DFT results

1. 4H-SiC (P63mc), W on C's site, 4H polytype, hexagonal (h) C site, neutral, W relaxed off the site, like an interstitial beside a vacancy: HSE06 (remark: from a small supercell, whose images affect the defect strongly) distance r(W–Si) to the nearest Si (counting atoms neighbouring W or its initial position) 2.20 Å, W–Si stretching force constant for the nearest Si among the neighbors of W and of its initial site 23.4 eV/Å², tungsten–silicon separation (2nd–3rd closest Si atoms neighbouring W or its initial position) 2.22 Å, spring constant for stretching between tungsten and each of the 2nd through 3rd closest silicon atoms adjacent to it or to its initial position 19.6 eV/Å², d(W–C) for the 2 closest C neighboring W or its starting site 2.35 Å, spring constant for stretching between tungsten and each of the 2 closest carbon atoms adjacent to it or to its initial position 7.0 eV/Å²
2. c-Si, substitutional W impurity, neutral, 2 unpaired electrons: HSE06 (remark: from a small supercell, whose images affect the defect strongly) interatomic separation r(W-Si) for the 4 Si atoms closest to W 2.44 Å, W–Si bond-stretching force constant (4 nearest Si neighbours) 10.6 eV/Å²